First-principles data

## Nb2NiRh2 (space group C2/m)
r2SCAN meta-GGA results
real dielectric function ε1(633 nm): -0.25
ε2 at 633 nm: 31

## InCrVF6 (space group P312)
r²SCAN+U results
energy separation between the spin-up and spin-down valence band maxima: 1.99 eV
conduction band edge splitting ΔEc between spin channels: 0.96 eV

## Pd6GaGe (space group P4/mmm)
r2SCAN meta-GGA results
nearest-neighbour Pd–Ga distance: 2.75 Å
nearest-neighbour Pd–Ge distance: 2.75 Å
smallest palladium–palladium separation d_min: 2.75 Å

## BaAm(PO4)2 (space group C2/c)
r2SCAN meta-GGA results
Ba-site Vzz: -8.63 ×10²¹ V/m²
(Vxx − Vyy)/Vzz at the Ba site: 0.53
magnitude of the Ba quadrupole coupling constant: 49.3 MHz
highest nuclear quadrupole resonance frequency of barium: 25.8 MHz
P-site Vzz: -0.85 ×10²¹ V/m²
(Vxx − Vyy)/Vzz at the P site: 0.49

## LiThAlSi2 (space group I-4m2)
r2SCAN meta-GGA results
ε″ (interband, 0.5 eV): 55
ε″ (interband, 0.75 eV): 44
ε″ (interband, 1 eV): 38
ε″ (interband, 1.25 eV): 32
ε″ (interband, 1.5 eV): 27
ε″ (interband, 2 eV): 20

## Tl8PaSe6 (space group R-3)
r²SCAN+rVV10 results
magnetic moment at the Pa site: 0.96 Bohr magnetons

## Ti3Cu4Ge4 (space group Immm)
HSE06 hybrid DFT results
maximum magnitude of the atomic-sphere moment μ(Ti): 0.54 Bohr magnetons

## Ag3(AsO4)2 (space group P1)
r2SCAN meta-GGA results
E_f: -0.70 eV per atom